Calculated properties

gas-phase dissociative electron attachment e⁻ + ZnMe2(NCMe) → ZnMe(NCMe)⁻ (as loosely held pieces) + CH3, NCMe: acetonitrile; ωB97M-V//ωB97X-D3(BJ) (remark: not checked against measurements); thermodynamic threshold (T = 0 K) 2.10 eV
dissociative electron ionisation of an isolated ZnCl2(OH2) molecule into ZnCl(OH2)⁺, atomic chlorine and 2 outgoing electrons; PBE0-D3(BJ)//ωB97X-D3(BJ) (remark: not checked against measurements); thermodynamic threshold (T = 0 K) 11.27 eV
gas-phase ion-pair formation e⁻ + Mo(NtBu)(NH2)2 → Mo(NtBu)(NH2)⁺ + NH2⁻ + e⁻; ωB97M-V//ωB97X-D3(BJ) (remark: not checked against measurements; a ground state's spin is unsure); thermodynamic threshold (T = 0 K) 9.41 eV
gas-phase dissociative ionization e⁻ + InH(NEt2) → In(NEt2) + H⁺ + 2 e⁻; ωB97M-V//ωB97X-D3(BJ) (remark: not checked against measurements); thermodynamic threshold (T = 0 K) 14.52 eV
the gas-phase dissociative ionization e⁻ + HfCl2I → HfClI + Cl⁺ + 2 e⁻; PBE0-D3(BJ)//ωB97X-D3(BJ) (remark: not checked against measurements); thermodynamic threshold (T = 0 K) 18.22 eV
gas-phase dissociative electron attachment e⁻ + 1-C6H12 → nPr + allyl⁻, parent molecule: 1-hexene, allyl: allyl radical; PBE0-D3(BJ)//ωB97X-D3(BJ) (remark: not checked against measurements); thermodynamic threshold (T = 0 K) 2.56 eV
gas-phase ion-pair formation e⁻ + tBuF → tBu⁺ + F⁻ + e⁻, parent molecule: tert-butyl fluoride; PBE0-D3(BJ)//ωB97X-D3(BJ) (remark: not checked against measurements); thermodynamic threshold (T = 0 K) 8.28 eV
the gas-phase dissociative electron attachment e⁻ + AuCl → Au⁻ + Cl; ωB97M-V//ωB97X-D3(BJ) (remark: not checked against measurements; unsure, as CCSD(T) disagrees); thermodynamic threshold (T = 0 K) 1.09 eV
CH2Cl⁻ formation by electron attachment to gas-phase CH2FCl with loss of a neutral fluorine atom; PBE0-D3(BJ)//ωB97X-D3(BJ) (remark: not checked against measurements); thermodynamic threshold (T = 0 K) 4.08 eV
the gas-phase ion-pair formation e⁻ + W(CO)2(NH3) → W(CO)2⁻ + NH3⁺ + e⁻; CCSD(T)//ωB97X-D3(BJ) (remark: not checked against measurements); thermodynamic threshold (T = 0 K) 9.84 eV
the gas-phase ion-pair formation e⁻ + CHF2CHF → CHF2CF⁺ + H⁻ + e⁻, parent molecule: 1,2,2-trifluoroethyl radical; PBE0-D3(BJ)//ωB97X-D3(BJ) (remark: not checked against measurements); thermodynamic threshold (T = 0 K) 13.46 eV
the gas-phase dissociative ionization e⁻ + Ga(OEt)2 → Ga(OEt) + OEt⁺ (rearranged) + 2 e⁻; CCSD(T)//ωB97X-D3(BJ) (remark: not checked against measurements); thermodynamic threshold (T = 0 K) 7.89 eV
electron-attachment-induced H2O loss from gas-phase SiH2(OH2) giving SiH2⁻; r2SCAN-D4//ωB97X-D3(BJ) (remark: not checked against measurements); thermodynamic threshold (T = 0 K) -0.70 eV
the gas-phase dissociative ionization e⁻ + Si(iBu)F2 → SiF2 + iBu⁺ (rearranged) + 2 e⁻; B2GP-PLYP-D3(BJ)//ωB97X-D3(BJ) (remark: not checked against measurements); thermodynamic threshold (T = 0 K) 8.13 eV
gas-phase dissociative ionization e⁻ + SiH2(NCMe) → SiH(NCMe) + H⁺ + 2 e⁻, NCMe: acetonitrile; PBE0-D3(BJ)//ωB97X-D3(BJ) (remark: not checked against measurements); thermodynamic threshold (T = 0 K) 16.57 eV
gas-phase dissociative electron attachment e⁻ + GeEt → Ge + C2H5⁻; r2SCAN-D4//ωB97X-D3(BJ) (remark: not checked against measurements; an atom's spin-orbit lowering may be too small); thermodynamic threshold (T = 0 K) 2.74 eV
gas-phase dissociative ionization e⁻ + MoCpH(CO)2 → MoCp(CO)2⁺ + H + 2 e⁻; ωB97M-V//ωB97X-D3(BJ) (remark: not checked against measurements; a ground state's spin is unsure); thermodynamic threshold (T = 0 K) 9.50 eV
the gas-phase dissociative ionization e⁻ + GaH3(PMe3) → GaH3⁺ (as loosely held pieces) + PMe3 + 2 e⁻; CCSD(T)//ωB97X-D3(BJ) (remark: not checked against measurements); thermodynamic threshold (T = 0 K) 11.29 eV
gas-phase ion-pair dissociation e⁻ + SO2Cl → SO2⁺ + Cl⁻ + e⁻; B2GP-PLYP-D3(BJ)//ωB97X-D3(BJ) (remark: not checked against measurements); thermodynamic threshold (T = 0 K) 9.11 eV
RuH⁻ formation by electron attachment to gas-phase Ru(O)H with loss of a neutral oxygen atom; PBE0-D3(BJ)//ωB97X-D3(BJ) (remark: not checked against measurements); thermodynamic threshold (T = 0 K) 4.19 eV
dissociative electron ionisation of an isolated RuCl2Br2 molecule into RuCl2Br⁺, atomic bromine and 2 outgoing electrons; CCSD(T)//ωB97X-D3(BJ) (remark: not checked against measurements; some of this molecule's thresholds have a large triples correction; a ground state's spin is unsure); thermodynamic threshold (T = 0 K) 11.30 eV
dissociative electron ionisation of an isolated CFCl2I molecule into CCl2I⁺, atomic fluorine and 2 outgoing electrons; PBE0-D3(BJ)//ωB97X-D3(BJ); thermodynamic threshold (T = 0 K) 12.08 eV
gas-phase dissociative electron attachment e⁻ + InMe(acac) → InMe⁻ + acac, acac: acetylacetonato; r2SCAN-D4//ωB97X-D3(BJ) (remark: not checked against measurements); thermodynamic threshold (T = 0 K) 2.25 eV
the gas-phase dissociative ionization e⁻ + BF3(OMe2) → BF3 + Me2O⁺ + 2 e⁻; B2GP-PLYP-D3(BJ)//ωB97X-D3(BJ) (remark: not checked against measurements); thermodynamic threshold (T = 0 K) 10.39 eV
gas-phase electron-impact dissociative ionization Ni(CO)(N2) + e⁻ → CO⁺ + Ni(N2) + 2e⁻; ωB97M-V//ωB97X-D3(BJ) (remark: not checked against measurements); thermodynamic threshold (T = 0 K) 16.29 eV
gas-phase dissociative ionization e⁻ + Mo(EtCp) → Mo + EtCp⁺ + 2 e⁻; r2SCAN-D4//ωB97X-D3(BJ) (remark: not checked against measurements; a ground state's spin is unsure); thermodynamic threshold (T = 0 K) 9.75 eV
gas-phase electron-impact dissociative ionization GaCl2(NH2) + e⁻ → Cl⁺ + GaCl(NH2) + 2e⁻; CCSD(T)//ωB97X-D3(BJ) (remark: not checked against measurements); thermodynamic threshold (T = 0 K) 17.28 eV
gas-phase dissociative ionization e⁻ + InCl3(py) → InCl2(py) + Cl⁺ + 2 e⁻, py: pyridine; r2SCAN-D4//ωB97X-D3(BJ) (remark: not checked against measurements); thermodynamic threshold (T = 0 K) 16.98 eV
gas-phase DEA reaction SnCl3(NSi2H6) + e⁻ → SnCl2(NSi2H6) + Cl⁻; B2GP-PLYP-D3(BJ)//ωB97X-D3(BJ) (remark: not checked against measurements); thermodynamic threshold (T = 0 K) 0.08 eV
the gas-phase ion-pair formation e⁻ + BCl3(NH3) → BCl3⁻ + NH3⁺ + e⁻; PBE0-D3(BJ)//ωB97X-D3(BJ) (remark: not checked against measurements); thermodynamic threshold (T = 0 K) 10.46 eV
gas-phase dissociative ionization e⁻ + BMeCl2 → BCl2 + CH3⁺ + 2 e⁻; r2SCAN-D4//ωB97X-D3(BJ) (remark: not checked against measurements); thermodynamic threshold (T = 0 K) 14.32 eV
gas-phase dissociative ionization e⁻ + Ti(SiH3)(OMe)3 → Ti(SiH3)(OMe)2⁺ (rearranged) + OCH3 + 2 e⁻; B2GP-PLYP-D3(BJ)//ωB97X-D3(BJ) (remark: not checked against measurements; a ground state's spin is unsure); thermodynamic threshold (T = 0 K) 11.20 eV